DFT results

BaSrTi2Sn4O12 (I4mm), -2% biaxial strain in the (001) plane
functional: PBEsol
lattice parameter a: 5.517 Å
lattice parameter c: 17.49 Å
density: 6.160 g/cm^3
mean NN distance: 2.059 Å
shortest Ba–neighbor distance in the first coordination shell: 2.671 Å
maximum first-shell Ba–neighbour separation r$_{max}$: 3.125 Å

CuPd$_4$Se (C2/m)
functional: r²SCAN
density: 10.52 g/cm^3
mean NN distance: 2.540 Å
lattice parameter a: 9.165 Å
b-axis lattice constant: 4.334 Å
lattice parameter c: 5.646 Å
conventional-cell β: 126.9 degrees

C32H22CuN8O4S4 (P1)
functional: PBEsol+D3(BJ)
net spin moment: 0.01 Bohr magnetons per atom

Zr$_4$Mo$_2$C$_3$ (P3m1)
functional: PET-OMat-S (machine-learned potential)
arithmetic mean of the Voigt and Reuss shear moduli: 44.93 GPa
Hill-averaged Young's modulus: 123.2 GPa
C11: 292.9 GPa
C12: 87.51 GPa
C13: 99.73 GPa
C33: 272.1 GPa

MnRh$_3$Al$_2$ (P4/mmm)
functional: MACE-MPA-0 (machine-learned potential)
remark: not the ground state
arithmetic mean of the Voigt and Reuss shear moduli: 96.60 GPa
Hill-averaged Young's modulus: 248.6 GPa
C11: 301.8 GPa
C12: 123.6 GPa
C13: 152.9 GPa
C33: 283.5 GPa

CoAu$_2$In (Pmmm)
functional: SevenNet-0 (machine-learned potential)
θ$_D$^el: 105.4 K

LiCuAlGaSe$_4$ (Ama2)
functional: PBEsol+D3(BJ)
remark: doubtful: it includes the strain energy of another functional's geometry
energy relative to the I$\bar{4}$ ordering: 0.465 meV atom⁻¹

MgGa2GeN4 (Pmm2)
functional: mBJ
electron effective mass m*: 0.26 mₑ